compound  symmetry  case  method  remark  result
TiTaC2  R-3m  -  vdW-DF2  -  E_form -0.8 eV per atom
MgZn2S2Se  P3m1  -  SevenNet-l3i5 (machine-learned potential)  -  lowest zone-center optical phonon frequency (negative if imaginary) 52.59 1/cm
tetragonal HfO4Si  I41md, No. 109  under 20 GPa pressure  DFT-r2SCAN  -  relative change in volume ΔV/V0 -6.840 %
orthorhombic Hf2NbSc  Pmm2, No. 25  biaxial ε∥ = -2%, (001) plane  MS2  -  density of states within about 0.2 eV of the Fermi energy 0.923 states/eV per atom; mean carrier speed at the Fermi energy 2.936 10⁵ m/s; elastic strain energy 10.27 meV atom⁻¹; average in-plane stress (tensile positive) -3.772 GPa
trigonal Ga2InLuO6  P-3m1, No. 164  biaxial ε∥ = -2%, (0001) plane  DFT-PBEsol  without LO-TO splitting  ω_max(Γ) 674 1/cm
Sc2Ge2O5  P-3m1  -  DFT-PBE  doubtful  hole effective mass mh* harmonically averaged over directions 1.861 m0
Hf2Zr3MoN6  Cm  -  DFT-PBE  -  V/N 12 A^3/atom
hexagonal ordered In0.5Ga0.5Se  P63mc, No. 186  -  PBE+D3  -  lowest zone-center optical phonon frequency (negative if imaginary) -61.26 1/cm